{"compound": "Sr6ZrO8", "space_group": "Fm-3m", "system": "neutral O vacancy, 24e site (0.21, 0, 0), under O-rich conditions", "method": "DFT-r2SCAN", "energy of formation with atoms fixed at their unrelaxed positions [eV]": 7.01, "ΔM_tot [μB]": 0.0}
{"compound": "YRh4B4", "space_group": "P42/nmc", "system": "neutral Y vacancy, Y-rich", "method": "DFT-r2SCAN", "energy of formation with atoms fixed at their unrelaxed positions [eV]": 4.52, "ΔM_tot [μB]": 0.0}
{"compound": "Sr2Al6O11", "space_group": "Pnnm", "system": "neutral Al vacancy, Wyckoff site 8h, x = 0.01, y = 0.43, z = 0.32, aluminum-rich growth", "method": "DFT-r2SCAN", "energy of formation with atoms fixed at their unrelaxed positions [eV]": 13.42, "ΔM_tot [μB]": 1}
{"compound": "Ba5ScTi4O15", "space_group": "Cm", "system": "neutral O vacancy, 2a site (0.5, 0, 0.98), O-rich conditions", "method": "DFT-r2SCAN", "energy of formation with atoms fixed at their unrelaxed positions [eV]": 2.81, "ΔM_tot [μB]": -1.2}
{"compound": "Sc2SiSe", "space_group": "Cmcm", "system": "neutral Se vacancy, selenium chemical potential at its upper limit", "method": "DFT-r2SCAN", "energy of formation with atoms fixed at their unrelaxed positions [eV]": 4.44, "ΔM_tot [μB]": 0.0}
{"compound": "ordered Mn2Ga0.5Al0.5", "space_group": "P-1", "system": "neutral Ga vacancy, gallium chemical potential at its upper limit", "method": "DFT-r2SCAN", "energy of formation with atoms fixed at their unrelaxed positions [eV]": 1.99, "ΔM_tot [μB]": 1}
{"compound": "Ca5Ge4", "space_group": "C2/m", "system": "neutral Ca vacancy, site 2a at 0 0 0, Ca-rich", "method": "DFT-r2SCAN", "energy of formation with atoms fixed at their unrelaxed positions [eV]": 1.35}
{"compound": "TiCu2P", "space_group": "I41/amd", "system": "neutral P vacancy, phosphorus chemical potential at its upper limit", "method": "DFT-r2SCAN", "energy of formation with atoms fixed at their unrelaxed positions [eV]": 3.56, "ΔM_tot [μB]": 0.0}
{"compound": "ordered Ga0.5Al1.5O3", "space_group": "P-1", "system": "neutral O vacancy, under O-rich conditions, 2i site with fractional coordinates 0.26, 0.51, 0.0", "method": "DFT-r2SCAN", "energy of formation with atoms fixed at their unrelaxed positions [eV]": 6.24, "ΔM_tot [μB]": 0.0}
{"compound": "GeSiO4", "space_group": "P3121", "system": "neutral O vacancy, site 6c at 0.11 0.7 0.28, O-rich", "method": "DFT-r2SCAN", "energy of formation with atoms fixed at their unrelaxed positions [eV]": 5.47, "ΔM_tot [μB]": 0.0}
{"compound": "ZrAl8C7", "space_group": "R-3m", "system": "neutral C vacancy, C-rich growth conditions, 6c site at fractional coordinates (0, 0, 0.22)", "method": "DFT-r2SCAN", "energy of formation with atoms fixed at their unrelaxed positions [eV]": 2.52, "ΔM_tot [μB]": 0.0}
{"compound": "Ca2AlF7", "space_group": "Pnma", "system": "neutral F vacancy, F-rich growth conditions, 4c site at fractional coordinates (0.1, 0.25, 0.63)", "method": "DFT-r2SCAN", "energy of formation with atoms fixed at their unrelaxed positions [eV]": 7.00, "ΔM_tot [μB]": 1}